Relaxed structures from a DFT study of Si on As's site at the As core of the 30° Shockley partial in AlAs (F-43m)

They can include metastable forms and reference structures, such as a clean host or a free molecule. Learned potentials proposed many of the starting structures, and made any amorphous part.

The defect in the dipole's cell (Al288As287Si, charge -3), relaxed in r2SCAN:
576
Lattice="21.4726 -19.6914 0.9582 20.3661 19.6914 -0.876 0 0 16.0645" pbc="T T T"
As 12.509 9.409 -0.382
Al 14.844 10.221 -0.257
Al 28.775 10.252 -0.309
As 17.216 6.136 -0.212
As 24.19 6.135 -0.177
Al 19.537 6.95 -0.177
Al 26.501 6.955 -0.231
As 19.515 9.409 -0.187
As 26.47 9.406 -0.231
Al 21.836 10.229 -0.18
As 14.872 12.688 -0.229
Al 17.205 13.505 -0.152
Al 24.16 13.514 -0.167
Al 24.258 3.68 -0.123
As 21.84 12.686 -0.141
As 17.263 15.965 -0.061
As 24.187 15.966 -0.088
Al 19.596 16.802 -0.035
Al 26.904 -2.862 0.22
Al 12.994 -2.91 0.262
As 29.34 -6.953 0.381
As 31.69 -3.598 0.369
Al 10.758 -6.299 0.461
Al 31.669 -6.085 0.471
As 10.775 -3.909 0.478
As 8.408 -7.008 0.604
Al 6.137 -2.871 0.743
Al 34.045 -2.82 0.827
As 6.165 -0.415 0.925
Al 3.927 0.424 0.974
As 41.226 -0.425 1.072
Al 38.947 0.412 1.134
As 34.209 -0.376 1.229
As 4.232 2.879 1.218
Al 6.616 3.641 1.307
As 6.656 6.123 1.382
Al 34.543 3.75 1.483
As 34.585 6.197 1.524
Al 9.003 6.915 1.547
As 32.234 3.022 1.637
Al 11.344 10.257 1.603
As 11.452 2.807 1.652
As 13.711 6.137 1.7
Al 29.955 7.013 1.659
As 29.942 9.452 1.679
Si 9.594 -0.622 1.774
Al 13.753 3.666 1.77
Al 27.722 3.686 1.828
As 20.71 6.135 1.838
As 27.663 6.144 1.772
Al 16.035 6.951 1.783
Al 23.025 6.952 1.831
As 16.023 9.415 1.763
As 22.995 9.407 1.824
Al 18.35 10.229 1.819
Al 25.311 10.228 1.785
As 25.305 12.675 1.821
As 30.078 -0.429 1.917
As 18.464 2.862 1.881
As 25.42 2.86 1.892
Al 20.774 3.678 1.896
As 18.364 12.689 1.857
Al 20.69 13.512 1.876
Al 23.057 16.808 1.94
As 23.259 -0.42 2.042
Al 11.755 0.346 2.015
Al 18.625 0.406 2.03
Al 25.561 0.404 2.005
As 20.732 15.969 1.962
As 16.345 -0.42 2.054
As 18.745 -16.816 2.212
Al 21.064 -15.986 2.177
As 21.082 -3.691 2.181
Al 16.439 -2.875 2.193
Al 23.395 -2.875 2.182
As 21.139 -13.523 2.25
Al 16.527 -12.687 2.312
Al 23.466 -12.706 2.261
As 16.532 -10.234 2.338
As 23.489 -10.243 2.284
Al 18.844 -9.419 2.289
Al 25.82 -9.435 2.33
As 18.824 -6.963 2.271
As 25.811 -6.971 2.296
Al 14.187 -6.164 2.336
Al 21.138 -6.148 2.251
As 14.155 -3.715 2.276
As 28.096 -3.69 2.269
Al 30.419 -2.831 2.305
Al 32.21 0.67 2.303
Al 28.139 -6.15 2.365
Al 9.592 -2.957 2.425
As 30.494 -10.287 2.463
Al 11.908 -9.472 2.456
As 11.906 -7.048 2.471
As 32.837 -6.949 2.51
Al 7.25 -6.182 2.629
Al 35.181 -6.163 2.727
As 7.267 -3.756 2.7
As 35.236 -3.7 2.817
Al 37.591 -2.889 2.916
Al 7.609 0.324 2.869
As 2.78 -0.42 2.963
Al 0.514 0.42 3.027
As 37.806 -0.433 3.128
Al 35.509 0.37 3.225
As 7.818 2.8 3.306
As 35.659 2.852 3.45
Al 10.191 3.565 3.597
As 10.183 6.068 3.581
Al 33.431 7.013 3.552
As 12.513 9.416 3.635
Al 31.142 3.832 3.678
As 31.102 6.264 3.667
Al 12.507 6.933 3.684
Al 28.782 10.259 3.703
As 14.961 2.859 3.815
As 28.888 2.863 3.825
As 17.219 6.139 3.806
As 24.192 6.138 3.838
Al 19.539 6.952 3.841
Al 26.503 6.966 3.784
As 19.519 9.411 3.829
As 26.474 9.417 3.783
Al 14.847 10.232 3.76
Al 21.84 10.233 3.836
As 14.869 12.7 3.79
Al 24.169 13.521 3.842
As 21.946 2.859 3.917
Al 17.274 3.677 3.871
Al 24.252 3.681 3.892
As 21.848 12.69 3.873
Al 17.205 13.511 3.869
As 24.208 15.975 3.917
As 26.692 -0.42 4.044
Al 15.154 0.4 4.035
Al 22.081 0.403 4.035
Al 28.993 0.386 3.962
As 17.26 15.971 3.966
Al 19.597 16.805 3.988
As 12.891 -0.431 4.088
As 19.783 -0.415 4.058
As 22.21 -16.809 4.175
Al 17.595 -15.995 4.237
Al 24.554 -15.988 4.188
As 17.6 -3.689 4.214
As 24.577 -3.696 4.212
Al 19.902 -2.871 4.178
Al 26.897 -2.868 4.245
As 17.668 -13.53 4.305
As 24.626 -13.522 4.268
Al 19.984 -12.707 4.268
Al 26.971 -12.728 4.337
As 26.997 -10.252 4.348
As 20.003 -10.245 4.293
Al 22.323 -9.428 4.29
As 15.347 -6.964 4.347
As 22.309 -6.968 4.266
Al 24.632 -6.154 4.29
Al 17.653 -6.143 4.279
Al 12.965 -2.883 4.267
Al 15.37 -9.414 4.356
Al 29.333 -9.434 4.448
As 29.344 -6.952 4.395
As 10.708 -3.779 4.45
As 31.703 -3.591 4.38
As 13.063 -10.238 4.462
Al 10.734 -6.197 4.467
Al 31.674 -6.083 4.485
As 8.412 -6.995 4.613
Al 6.162 -2.858 4.728
Al 34.081 -2.853 4.832
As 6.257 -0.398 4.845
Al 3.995 0.418 4.948
Al 32.278 0.67 4.892
As 41.211 -0.421 5.114
Al 38.918 0.409 5.177
As 4.25 2.878 5.223
As 34.411 -0.446 5.266
Al 6.632 3.643 5.295
As 6.662 6.126 5.391
Al 34.565 3.756 5.481
As 34.595 6.202 5.534
Al 9.008 6.919 5.556
Al 11.345 10.26 5.62
As 11.431 2.804 5.675
As 32.276 3.001 5.656
As 13.704 6.131 5.718
Al 29.951 7.035 5.692
As 29.938 9.474 5.705
As 9.471 -0.559 5.775
Al 13.741 3.659 5.79
Al 27.714 3.696 5.817
As 27.661 6.155 5.785
Al 16.031 6.947 5.799
Al 23.027 6.955 5.847
As 16.024 9.412 5.777
As 23 9.412 5.84
Al 18.352 10.228 5.834
Al 25.316 10.237 5.802
As 25.311 12.688 5.836
As 18.46 2.863 5.901
As 25.413 2.864 5.904
Al 20.773 3.677 5.915
As 20.711 6.136 5.856
As 18.372 12.689 5.871
Al 20.699 13.515 5.89
Al 23.085 16.813 5.948
As 30.274 -0.363 5.96
Al 18.598 0.406 6.05
Al 25.529 0.406 6.03
As 20.754 15.973 5.974
As 16.302 -0.411 6.08
As 23.236 -0.423 6.06
Al 11.645 0.349 6.058
As 18.739 -16.818 6.23
Al 21.063 -15.989 6.194
As 21.077 -3.692 6.198
Al 16.415 -2.866 6.211
Al 23.39 -2.876 6.199
As 21.14 -13.526 6.267
Al 16.534 -12.683 6.326
Al 23.468 -12.707 6.277
As 23.494 -10.242 6.3
Al 18.846 -9.417 6.305
Al 25.825 -9.429 6.343
As 18.823 -6.962 6.286
As 25.821 -6.962 6.311
Al 21.136 -6.148 6.267
As 14.12 -3.69 6.293
As 28.123 -3.668 6.282
Al 30.45 -2.795 6.318
As 16.534 -10.23 6.353
Al 14.171 -6.139 6.355
Al 28.152 -6.136 6.379
Al 9.556 -2.859 6.444
As 30.496 -10.284 6.478
Al 11.891 -9.412 6.477
As 11.868 -6.968 6.493
As 32.836 -6.948 6.528
Al 7.256 -6.166 6.636
As 7.267 -3.733 6.705
Al 35.179 -6.161 6.754
As 35.225 -3.698 6.859
Al 37.579 -2.881 6.942
Al 7.55 0.366 6.868
As 2.86 -0.414 6.966
Al 0.574 0.415 7.035
As 37.757 -0.422 7.181
Al 35.461 0.433 7.308
As 7.807 2.821 7.319
As 35.66 2.891 7.475
Al 10.18 3.579 7.615
As 10.178 6.077 7.599
Al 33.428 7.009 7.557
Al 31.119 3.768 7.667
As 31.112 6.217 7.671
Al 12.505 6.931 7.703
As 12.513 9.415 7.652
Al 28.779 10.282 7.723
As 14.947 2.857 7.836
As 28.853 2.888 7.83
As 17.213 6.136 7.823
Al 26.503 6.968 7.802
As 19.519 9.412 7.846
As 26.476 9.423 7.801
Al 14.848 10.225 7.776
As 14.877 12.692 7.804
Al 29.026 0.437 7.912
As 21.949 2.86 7.935
Al 17.265 3.673 7.89
Al 24.257 3.684 7.91
As 24.192 6.141 7.856
Al 19.536 6.951 7.858
Al 21.841 10.235 7.853
As 21.852 12.694 7.891
Al 17.212 13.508 7.881
Al 24.175 13.524 7.861
As 24.217 15.98 7.94
As 26.727 -0.411 8.028
As 17.275 15.968 7.973
Al 19.612 16.803 7.997
As 12.797 -0.421 8.133
As 19.775 -0.416 8.068
Al 15.091 0.4 8.068
Al 22.073 0.403 8.054
As 22.224 -16.811 8.186
Al 24.566 -15.993 8.193
As 17.591 -3.69 8.223
As 24.585 -3.691 8.223
Al 19.896 -2.872 8.191
Al 17.605 -15.988 8.258
As 17.672 -13.525 8.32
As 24.631 -13.526 8.281
Al 19.989 -12.705 8.284
Al 26.973 -12.722 8.343
As 20.007 -10.244 8.307
Al 22.327 -9.426 8.304
As 22.313 -6.966 8.28
Al 24.636 -6.151 8.303
Al 17.648 -6.144 8.291
Al 12.938 -2.868 8.299
Al 26.907 -2.862 8.252
As 26.997 -10.249 8.361
Al 15.366 -9.414 8.367
As 15.34 -6.963 8.354
As 29.342 -6.953 8.412
As 31.691 -3.599 8.401
As 13.056 -10.234 8.461
Al 29.333 -9.434 8.463
Al 10.7 -6.109 8.505
Al 31.67 -6.086 8.504
As 10.64 -3.658 8.512
As 8.402 -6.97 8.634
Al 6.179 -2.875 8.754
Al 34.045 -2.822 8.86
As 6.346 -0.417 8.884
Al 4.058 0.413 8.978
As 41.254 -0.425 9.11
Al 38.966 0.41 9.17
As 4.253 2.877 9.239
As 34.205 -0.377 9.261
Al 6.618 3.671 9.307
As 6.658 6.145 9.402
Al 34.544 3.749 9.51
As 34.588 6.196 9.544
Al 9.007 6.923 9.577
Al 11.346 10.259 9.638
As 11.402 2.793 9.693
As 32.234 3.023 9.667
As 13.696 6.119 9.738
Al 29.956 7.027 9.69
As 29.94 9.469 9.709
Al 13.724 3.643 9.813
As 27.666 6.152 9.802
Al 16.024 6.941 9.818
As 16.02 9.407 9.796
Al 25.316 10.239 9.819
As 30.077 -0.43 9.947
As 18.456 2.861 9.916
As 25.422 2.863 9.923
Al 20.769 3.677 9.93
Al 27.723 3.692 9.858
As 20.709 6.136 9.872
Al 23.025 6.956 9.864
As 22.999 9.413 9.857
Al 18.349 10.227 9.851
As 18.37 12.689 9.89
As 25.313 12.691 9.859
Al 20.697 13.515 9.908
Al 25.563 0.406 10.032
As 20.752 15.974 9.994
Al 23.084 16.814 9.971
As 16.296 -0.417 10.082
As 23.262 -0.42 10.064
Al 18.591 0.403 10.056
As 18.755 -16.817 10.244
Al 21.076 -15.991 10.207
As 21.082 -3.692 10.206
Al 16.411 -2.871 10.222
Al 23.396 -2.876 10.21
Al 11.593 0.346 10.152
As 21.144 -13.527 10.282
Al 16.529 -12.687 10.34
Al 23.472 -12.71 10.291
As 23.493 -10.246 10.315
Al 18.847 -9.42 10.316
As 18.825 -6.964 10.295
As 25.813 -6.971 10.327
Al 21.139 -6.148 10.279
As 14.116 -3.696 10.304
As 28.097 -3.69 10.3
Al 30.419 -2.831 10.336
Al 32.207 0.671 10.334
As 16.534 -10.234 10.361
Al 25.822 -9.435 10.359
Al 28.141 -6.15 10.396
Al 14.171 -6.144 10.366
As 30.496 -10.281 10.496
Al 11.889 -9.411 10.475
As 11.864 -6.964 10.488
As 32.839 -6.948 10.544
Al 9.567 -2.847 10.624
Al 7.259 -6.163 10.669
As 7.272 -3.726 10.747
Al 35.183 -6.162 10.76
As 35.238 -3.7 10.849
Al 37.594 -2.889 10.946
Al 7.488 0.396 10.946
As 2.87 -0.412 10.979
Al 0.575 0.413 11.05
As 9.645 -0.525 11.229
As 37.806 -0.433 11.153
Al 35.509 0.371 11.252
As 7.768 2.851 11.331
As 35.661 2.852 11.477
Al 10.155 3.563 11.638
As 10.171 6.066 11.618
Al 33.431 7.009 11.564
Al 31.142 3.832 11.706
As 31.102 6.263 11.693
Al 12.498 6.923 11.722
As 12.51 9.409 11.669
Al 28.782 10.259 11.739
As 17.211 6.132 11.839
Al 26.503 6.967 11.815
As 26.474 9.419 11.817
Al 14.843 10.226 11.793
As 14.869 12.696 11.822
As 14.948 2.841 11.853
As 21.949 2.859 11.946
As 28.887 2.863 11.855
Al 17.263 3.67 11.906
Al 24.254 3.681 11.923
As 24.193 6.139 11.869
Al 19.534 6.948 11.874
As 19.516 9.408 11.861
Al 21.838 10.232 11.869
As 21.848 12.69 11.907
Al 17.204 13.509 11.899
Al 24.169 13.52 11.882
Al 28.992 0.385 11.992
As 17.261 15.97 11.996
As 24.207 15.976 11.964
Al 19.598 16.805 12.014
As 19.792 -0.418 12.064
As 26.691 -0.42 12.073
Al 15.15 0.383 12.104
Al 22.087 0.402 12.055
As 22.224 -16.813 12.206
Al 24.566 -15.995 12.214
As 17.602 -3.694 12.227
As 24.577 -3.697 12.241
Al 19.903 -2.873 12.2
As 12.875 -0.437 12.176
Al 17.599 -15.996 12.265
As 17.669 -13.531 12.333
As 24.631 -13.528 12.298
Al 19.986 -12.708 12.296
As 20.004 -10.246 12.322
Al 22.325 -9.429 12.32
As 22.309 -6.969 12.296
Al 24.632 -6.156 12.321
Al 17.655 -6.147 12.3
Al 12.967 -2.886 12.333
Al 26.897 -2.869 12.275
Al 26.971 -12.721 12.365
As 26.996 -10.248 12.38
Al 15.372 -9.419 12.377
As 15.35 -6.971 12.359
As 29.344 -6.95 12.428
As 31.703 -3.59 12.412
As 13.065 -10.242 12.454
Al 29.333 -9.432 12.481
Al 10.732 -6.193 12.547
Al 31.674 -6.082 12.517
As 10.7 -3.767 12.585
As 8.409 -6.993 12.655
Al 6.163 -2.87 12.785
Al 34.081 -2.852 12.862
As 6.279 -0.409 12.939
Al 32.275 0.671 12.922
Al 4.008 0.416 13.026
As 41.219 -0.42 13.119
Al 38.923 0.41 13.195
As 34.409 -0.444 13.294
As 4.239 2.879 13.267
Al 6.605 3.671 13.339
As 6.654 6.144 13.427
Al 34.565 3.755 13.506
As 34.593 6.201 13.553
Al 9.003 6.92 13.595
As 11.381 2.751 13.709
As 32.276 3.001 13.686
Al 29.95 7.022 13.722
As 29.94 9.458 13.734
Al 11.343 10.259 13.652
Al 13.715 3.616 13.826
Al 27.713 3.69 13.848
As 13.687 6.098 13.752
As 27.659 6.148 13.815
Al 16.017 6.93 13.832
As 16.015 9.399 13.809
Al 25.312 10.228 13.836
As 18.469 2.862 13.928
As 25.413 2.861 13.935
Al 20.778 3.678 13.945
As 20.712 6.136 13.887
Al 23.027 6.953 13.878
As 22.996 9.408 13.872
Al 18.344 10.22 13.866
As 18.364 12.681 13.903
As 25.305 12.678 13.876
Al 20.69 13.509 13.923
As 30.272 -0.363 13.992
As 20.738 15.967 14.007
Al 23.063 16.809 13.989
As 16.378 -0.427 14.09
As 23.237 -0.424 14.086
Al 18.648 0.406 14.069
Al 25.529 0.403 14.06
Al 21.066 -15.99 14.223
As 21.078 -3.693 14.223
Al 16.443 -2.882 14.237
Al 23.39 -2.878 14.228
Al 11.571 0.296 14.168
As 18.741 -16.817 14.26
As 21.14 -13.526 14.298
Al 23.469 -12.708 14.307
As 23.493 -10.243 14.331
Al 18.846 -9.419 14.332
As 18.823 -6.964 14.312
As 25.82 -6.964 14.344
Al 21.136 -6.149 14.296
As 14.159 -3.724 14.317
As 28.121 -3.668 14.314
Al 30.449 -2.795 14.349
Al 16.533 -12.685 14.353
As 16.534 -10.233 14.378
Al 25.824 -9.431 14.378
Al 14.194 -6.171 14.381
Al 28.15 -6.135 14.412
As 30.494 -10.283 14.512
Al 11.909 -9.479 14.488
As 11.912 -7.057 14.496
As 32.835 -6.948 14.56
Al 7.252 -6.189 14.684
Al 9.57 -2.988 14.661
Al 35.177 -6.161 14.785
As 7.246 -3.753 14.77
As 35.223 -3.698 14.889
Al 37.576 -2.88 14.97
As 2.808 -0.417 14.996
Al 7.373 0.381 15.024
Al 0.536 0.419 15.057
As 37.755 -0.419 15.2
As 9.547 -0.619 15.328
Al 35.459 0.436 15.334
As 7.774 2.83 15.353
As 35.656 2.896 15.506
As 10.171 6.063 15.632
Al 33.434 6.986 15.588
Al 10.172 3.561 15.663
Al 31.118 3.761 15.7
As 31.112 6.208 15.702
Al 12.499 6.923 15.734
Al 29.023 0.434 15.945
As 14.964 2.847 15.862
As 28.851 2.884 15.862
Al 17.274 3.675 15.915
As 21.952 2.858 15.965
As 12.97 -0.457 16.107
As 19.796 -0.418 16.102
As 26.723 -0.412 16.062
Al 15.209 0.391 16.072
Al 22.087 0.402 16.087
As 22.212 -16.81 16.222
Al 24.554 -15.988 16.237
Al 19.909 -2.874 16.223
Al 17.602 -15.986 16.288
As 24.625 -13.523 16.316
Al 19.985 -12.703 16.314
As 20.003 -10.241 16.339
Al 22.324 -9.426 16.336
As 22.309 -6.965 16.312
Al 17.658 -6.151 16.324
Al 24.633 -6.151 16.336
As 17.609 -3.697 16.256
As 24.582 -3.691 16.256
As 17.668 -13.522 16.352
Al 26.969 -12.726 16.39
As 26.995 -10.252 16.399
Al 15.371 -9.429 16.4
As 15.354 -6.979 16.387
As 13.067 -10.266 16.49
Al 29.331 -9.435 16.498
